DFT results

otherwise bare Si0.5Ge0.5(001)-2×1 surface, biaxially strained by −2.0% to match the in-plane lattice of Si, reaction SnH3* → SnH2* + H* (decomposition of an adsorbed fragment; the group's H moves to a surface Si atom that is three or more bonds from its site, and its Sn atom bonds to a surface Si atom that is two bonds from its site) at the two atoms of one dimer (Si-SnH3 and Si-H), 2.36 nm² supercell by r2SCAN+rVV10 (remark: not checked against measurements; a state with two lone dangling bonds may have a lower, spin-polarized form; one random arrangement of the alloy) -> Δ_rE -1.13 eV
SiOC(CH3)(CHC(CH3)(O))(a) fragmentation to acac(a) + Si(a) on (111)-oriented platinum, acac: acetylacetonate by r2SCAN+rVV10//rev-vdW-DF2 (remark: not checked against measurements) -> reaction energy relative to isolated adsorbed species, without coadsorbate interactions 0.77 eV
CH2CH* → CH2* + CH* on Al-terminated NiAl(100) by optB88-vdW//rev-vdW-DF2 (remark: not checked against measurements) -> reaction energy relative to isolated adsorbed species, without coadsorbate interactions -0.57 eV
amorphous-phase Al3O3N, reaction Al-N + H2 → Al-H + H-N of one molecule with one Al-N bond, at one 1.93 Å Al–N bond picked for a low product, with the attacked Al bonded to 2 O and 2 N, and the leaving N to 4 Al at 100°, 107° and 107° to the bond by rev-vdW-DF2 on r2SCAN+rVV10 geometries (remark: the same calculation in r2SCAN+rVV10 missed its lab check on reaction energies; a learned potential made the glass; other bonds change too; the search is unsure in glasses with a metal) -> reaction energy ΔE referenced to the isolated molecule and the bare glass, negative if favorable 0.26 eV
amorphous-phase GeSe, reaction Ge-Ge + HCl → Ge-Cl + H-Ge of one molecule with one Ge-Ge bond, scissile homonuclear Ge–Ge bond of 2.58 Å, picked for low TS energy, attacked Ge bound to 3 Se and 1 Ge, leaving Ge bound to 1 Se and 2 Ge at angles of 93° and 97° to the bond by rev-vdW-DF2 on r2SCAN+rVV10 geometries (remark: the same calculation in r2SCAN+rVV10 missed its lab check on reaction energies; a learned potential made the glass; the attacked bond doesn't fully break) -> reaction energy ΔE referenced to the isolated molecule and the bare glass, negative if favorable 0.44 eV
reaction Ti(HN(CH3)2)(N(CH3)2)2CpN* → Ti(N(CH3)2)2CpN* + HN(CH3)2* on N/Ti-terminated TiN(100) by rev-vdW-DF2 (remark: this method puts whole depositions too far uphill) -> reaction energy relative to isolated adsorbed species, without coadsorbate interactions -1.25 eV
SiH2I2* → SiH2I* + I* on Ni/Si-terminated NiSi(111) with 1.9 EtCp/nm² preadsorbed, supercell area of 1.54 nm² by optB88-vdW//rev-vdW-DF2 (remark: not checked against measurements) -> reaction energy relative to isolated adsorbed species, without coadsorbate interactions -1.53 eV
reaction (Cp)* → CHCHCHCHCH* on Al/Ru-terminated RuAl(110) by rev-vdW-DF2 (remark: not checked against measurements) -> reaction energy relative to isolated adsorbed species, without coadsorbate interactions 0.26 eV